[r²SCAN] Te3S in P3121, temperature: 300, carriers: electrons, doping: 19: ratio of the best axis's peak power factor with electrons at 300 K by AMSET to the worst axis's at that doping = 1.1, peak figure of merit with electrons at 300 K for an assumed lattice = 0.37, electrons' deformation potential = 2.0 eV, electronic permittivity, as AMSET was given it = 17.4